Compound  Case  Method  Minimum Nb–O distance between central atom and ligand [angstrom]  Maximum centre-to-ligand Nb–O distance [angstrom]  Minimum bond angle θ(O–Nb–O) [degrees]  ∠(O–Nb–O)_max [degrees]
gaseous NbO(OMe)2  name: dimethoxooxoniobium  ωB97X-D3(BJ)  1.702  1.891  116  123